Computed values

r²SCAN+U gives ScMoO3 (space group R-3) an E_f of -2.91 eV atom⁻¹.

DFT-PBEsol gives VCdCuO4 (space group #63) an E_f of -1.62 eV atom⁻¹.